Computed values

| Crystal | Case | Theory | Remark | Result |
|---|---|---|---|---|
| Σ31 (51-60) twin boundary in WC-type TaN | - | RPBE | not checked against measurements; a lower structure may exist | interfacial work of separation 2.94 J/m² |
| held-flat layered hexagonal AlN with O on the anion sublattice (12.5% of sites) and compensating vacancies on the cation sublattice (4.17% of sites) | unstrained Al46N42O6 supercell | r2SCAN+rVV10 | not checked against measurements | a-axis lattice constant 3.289 Å; lattice parameter c 4.112 Å |